According to r2SCAN meta-GGA, CuP15 (P2_1/m) has a volume of 23.1 Å³ per atom.
According to r2SCAN meta-GGA, the SrZn3Te4 (103) surface (I-42m) has a surface energy of 0.27 J/m².
According to r2SCAN meta-GGA, Ru2TlP2 (I4/mmm) has a density of 7.48 g/cm³, an energy above competing phases of 93 meV/atom, a cohesive energy of 4.70 eV/atom and a states at Fermi level of 0.41 per eV per atom.
According to HSE06 hybrid DFT, RbGdO2 (R-3m) has a calculated least direct gap of 5.00 eV and a calculated band gap with spin-orbit coupling of 4.93 eV.
According to r2SCAN+rVV10, Mg(OH)F (P-3m1) has a density of 2.73 g/cm³, an energy above competing phases of 73 meV/atom and a cohesive energy of 4.55 eV/atom. When Mg(OH)F (phase not stated) is measured, the density is 2.743 g/cm³ (X-ray density, X-ray cell volume).
At the r2SCAN meta-GGA level, GdIn12Al3F24 (Fmmm) (remark: the magnetic order is undecided) shows a largest atomic moment of 6.83 μB and a magnetisation of 0.11 T.
At the r2SCAN meta-GGA level, Ga2HfO5 (Cmcm) (remark: without LO-TO splitting) shows a highest zone-center phonon of 809 cm⁻¹.
At the DFT (PBEsol) level, ScWC (Imma) shows a magnetic moment of 0.00 μB per atom.
According to r2SCAN meta-GGA, the (111) surface of NiCuZn2 (P4/mmm) (no spin) has a surface energy of 1.39 J/m².
At the r2SCAN meta-GGA level, CsNb8O14 (C2/m) shows a bulk modulus of 180 GPa.
At the r2SCAN meta-GGA level, AcAlP2 (Pnma) shows a calculated band gap of 0.21 eV.
At the r2SCAN meta-GGA level, LaRuSi3 (I4mm) shows a density of 5.94 g/cm³, an energy above competing phases of 4 meV/atom, a cohesive energy of 5.58 eV/atom and a states at Fermi level of 0.37 per eV per atom.
At the r2SCAN meta-GGA level, an interstitial H atom in Mg8Ge3SiO16 (P-4m2) shows a binding energy of one added H atom of -2.51 eV, a volume that one added H atom takes up of 13.5 Å³ and a change of the cell's net moment with one H atom added of 1 μB.
At the r2SCAN meta-GGA level, Ti3IrO (Cmcm) shows a formation energy of -1.61 eV per atom.
According to HSE06 hybrid DFT, Ba4Pd2TiO8 (Immm) has a volume of 15.4 Å³ per atom.
According to r2SCAN meta-GGA, the Cs2KGdH6 (111) surface (Fm-3m) has a surface energy of 0.29 J/m².